DFT results

Crystal & Space group & System & Method & Remark & Result \\
\hline
germanium-I & - & interstitial Ni diffusion, path: the lowest for long-range travel, charge 0 & PBEsol & an unconfirmed saddle; the same calculation in r2SCAN missed its lab check & activation volume for migration (positive when the barrier increases with pressure) -3.4 Å³; rate of change of the diffusion barrier with equibiaxial tensile strain in the (001) plane, lowest value over orientations 16 meV/%; dE_m/dε for in-plane biaxial strain, (001) plane (ε > 0 in tension, max. over orientations) 18 meV/%; minimum strain derivative of the migration barrier over orientations, uniaxial stress along [110] (tensile strain positive) -6 meV/%; (∂Em/∂ε)_max over orientations, uniaxial stress along [110], tension positive 22 meV/% \\
gaseous Ru(CO)4⁻ & - & doublet, anion of: tetracarbonylruthenium & ωB97X-D3(BJ) & - & zero-point vibrational energy 0.860 eV \\
amorphous InGaZnO4 (cooled at 3 K/ps) & - & O atom (bonded to 1 In and 3 Ga; to 1 In and 2 Ga without the defect; 2.88 Å from the defect) at interstitial H (charge -1; as a hydroxyl; nearest metals In at 2.3 Å, Ga at 2.5 Å, In at 2.5 Å, Ga at 2.8 Å and Zn at 3.0 Å) & r2SCAN & such values missed their lab check; a learned potential made the glass; metals trap two of the electrons, and in HSE06 such forms are almost never as stable as charge +1 & ¹⁷O quadrupole coupling C_Q (eQV_zz/h) 1.76 MHz; asymmetry parameter of the nuclear quadrupole interaction 0.63 \\
GeOBr⁻ formation by electron attachment to gas-phase GeOBr2 with loss of a neutral bromine atom & - & - & CCSD(T)//ωB97X-D3(BJ) & not checked against measurements & 0 K thermochemical limit for the reaction -0.85 eV \\
unimolecular gas-phase decomposition of NiPr to CH3CHN + CH3 & - & parent molecule: isopropylnitrene & ωB97M-V//ωB97X-D3(BJ) & not checked against measurements & 0 K bond dissociation energy 0.86 eV \\
hydroxylated monoclinic ZrO2(-111), with 4.5 bridging OH per nm² & - & reaction [C4H10O3P]H* + MoO2Cl2 → [C4H10O3P]MoO2Cl* + HCl at a full inhibitor layer of butylphosphonic acid (bound by BuPO3H2 + OH* → PC4H10O3* + H2O; 4.5 per nm²), 1.33 nm² cell & optB88-vdW//r²SCAN+rVV10 & not checked against measurements; a chelated product may be lower; the reference layer relaxed to a lower form; the separated products may be too high & energy of the separated products relative to the separated reactants 0.18 eV \\
gaseous WH2Cl3⁻ & - & triplet, anion of: trichlorodihydridotungsten & B2GP-PLYP-D3(BJ)//ωB97X-D3(BJ) & the singlet is spin-contaminated, so the true gap is probably about twice this & triplet-to-singlet electronic energy change 0.30 eV \\
Mo(111) with adsorbed CN & - & - & rev-vdW-DF2 & - & closest C(ads)–Mo(surf) contact 2.16 Å; closest N(ads)–Mo(surf) contact 2.20 Å; d_C–N of the adsorbed species 1.37 Å \\
Re2Al & I4/mmm & stoichiometric crystal & r²SCAN + transition-state theory with r²SCAN vibrations & this method missed its lab check on diffusion in compounds; a lower path may exist & Arrhenius activation energy of the basal-plane mass-transport diffusion coefficient of complete formula units (not a tracer coefficient) at 300 °C 5.60 eV; log10 D of whole formula units (D in cm²/s, net transport, not tracer) at 100 °C, perpendicular to the c axis -74.6; log10 D of whole formula units (D in cm²/s, net transport, not tracer) at 300 °C, perpendicular to the c axis -48.2; log10 D of whole formula units (D in cm²/s, net transport, not tracer) at 400 °C, perpendicular to the c axis -40.9; pre-exponential factor of the net-transport (non-tracer) diffusion coefficient of whole formula units in the basal plane 10 cm²/s; activation volume of the effective mass-transport diffusion coefficient of complete formula units, non-tracer, ⊥ c 1.09 atomic volumes \\
bare ruthenium(0001) & - & reaction [C6H17N2Si]* + HfCp2Cl2 → Cl* + [C6H17N2Si]Hf(C5H5)2Cl* (HfCp2Cl2 = dichlorobis(cyclopentadienyl)hafnium) at a full inhibitor layer of bis(dimethylamino)dimethylsilane (bound by SiMe2(NMe2)2 → SiC6H17N2* + ½ H2; 1.9 per nm²), 1.57 nm² slab cell, gas phase at 10 Pa & transition-state theory on r²SCAN+rVV10 & not checked against measurements; from a constrained structure, not a true saddle; the product can fall back, so it assumes a further step that takes 1 s; the true top may be higher; with estimated vibrations & log10 of net reaction events per site per second at 150 °C, disregarding competing reactions -18.7; log10 of net reaction events per site per second at 250 °C, disregarding competing reactions -17.0; log10 of net reaction events per site per second at 350 °C, disregarding competing reactions -16.6 \\
the gas-phase dissociative ionization e⁻ + Zr(NMe2)2(OH) → Zr(NMe2)(OH) + NMe2⁺ + 2 e⁻ & - & - & ωB97M-V//ωB97X-D3(BJ) & not checked against measurements; a ground state's spin is unsure; spin-contaminated; the ion is taken intact, though it has a lower isomer & 0 K thermochemical limit for the reaction 12.73 eV \\
one Ir atom on free-standing monolayer 1H-TaS2 with two S vacancies, one in each face and as close as they can be & - & at the transition state for passing through & rev-vdW-DF2 & - & vertical distance from the sheet midplane 0.00 Å; Ir Bader charge -0.97 e; atomic moment of iridium by Hirshfeld analysis 0.00 μB; net spin magnetization 0 μB; r_min(Ir–Ta) 2.39 Å; deformation energy of the sheet 0.99 eV \\